B2Al2NAs2P [P1] by HISS -> mean electron mass 0.28 electron masses
Nb2PdSi2 [Immm], uniaxial [100] strain of -0.75% by HSE06 hybrid DFT -> volume 15.0 Å³ per atom
ordered Mg0.5Zn0.5Hf0.25Zr1.75 [I4mm] by r2SCAN meta-GGA (remark: without LO-TO splitting) -> top optical phonon 236 cm⁻¹
AgHg2GaSe2S2 [Cm] by HSE06 hybrid DFT -> energy of formation -0.39 eV per atom
RuCo2Ag [P3m1] by PBEsol+SOC -> density of states within about 0.2 eV of the Fermi level 0.981 states/eV per atom, largest spin moment on one atom 1.708 μB, largest orbital moment on one atom, in size 0.104 μB
CuAsSe [P-3m1] by r2SCAN meta-GGA -> density of states within about 0.2 eV of the Fermi level 0.283 states/eV per atom
Sc3Pd2Au [P4/mmm] by DFT (PBEsol) -> energy of formation -0.87 eV per atom
full-Heusler Co2FeAl, ε = +1.5% along [111], all other strain components zero by DFT (PBEsol) -> net moment 1.24 μB per atom [expt.: unstrained Co2FeAl (Heusler, Fm-3m): saturation moment per atom 1.3 μB (polycrystal, 4.2 K, SQUID magnetometry)]
MgNiO2 [Pmmm], uniaxial [001] strain of -3% by DFT (PBEsol) -> net moment 0.00 μB per atom
Li6PO5I [F-43m] by DFT-LDA -> volume 11.1 Å³ per atom
Al8Ge [I4/mmm] by AM05 -> density of states within about 0.2 eV of the Fermi level 0.400 states/eV per atom
ScZrRuFe [F-43m], -2.25% (001) biaxial strain, out-of-plane dimension fixed by PET-OMat-S (machine-learned potential) (remark: without LO-TO splitting) -> top optical phonon 277 cm⁻¹
η-AuSn4 [Ccce] by r²SCAN+SOC (remark: doubtful: it includes the strain energy of another functional's geometry) -> energy of formation 0.02 eV per atom [expt.: AuSn4 (phase not stated): formation enthalpy -9.25 kcal/mol (298.15 K)]
Ti4InN2S [P-6m2] by DFT (PBEsol) -> volume 12.9 Å³ per atom
ordered TaW0.5Mo0.5N2 [Amm2] by PET-OMat-S (machine-learned potential) (remark: without LO-TO splitting) -> top optical phonon 600 cm⁻¹
Nb2VB4 [Immm] by r2SCAN meta-GGA -> lowest optical phonon at the zone centre (negative if imaginary) 204.9 cm⁻¹
MgSiN2 (magnesium silicon nitride) [R-3m], fixed MgCN2 cell by SOGGA -> density of states within about 0.2 eV of the Fermi level 0.090 states/eV per atom
Ag3Au3TaNbS8 [C222] by DFT (PBEsol) -> volume 25.6 Å³ per atom
Heusler MnCo2Si [Fm-3m], +1% (001) biaxial strain, out-of-plane dimension fixed by HSE06 hybrid DFT -> density of states within about 0.2 eV of the Fermi level 0.255 states/eV per atom, spin polarisation near the Fermi level 36.77 %, largest spin moment on one atom 3.514 μB, energy relative to the unstrained cell 3.149 meV/atom, mean in-plane stress, positive in tension 4.465 GPa [expt.: unstrained MnCo2Si (L21, Fm-3m): ordered moment 3.6 μB (for Mn)]
ZrTi3N2 [Amm2] by mBEEF -> energy of formation -1.33 eV per atom
HfSe2 (hafnium diselenide) [P6_3mc] by r²SCAN+rVV10+SOC -> volume 25.5 Å³ per atom
BaLuIn2 [P4/mmm] by HSE06 hybrid DFT -> volume 31.2 Å³ per atom
B3N2As [C222] by GW (G0W0 from r²SCAN) -> calculated band gap 1.75 eV
ScZrTaO6 [P4_2nm], -1.2% (001) biaxial strain by DFT (PBEsol) -> calculated band gap 3.38 eV